Simulation summary

Formula; Symmetry; Case; Theory; Result
Ga5MgO8; F-43m, #216; -; GGA-PBEsol; volume 10.7 Å3/atom
TiHf2Se3Te3; P3m1, #156; at 1.5 GPa; HSE06+D3(BJ); density of states N(E) averaged over approximately E_F ± 0.2 eV 0.197 states/eV per atom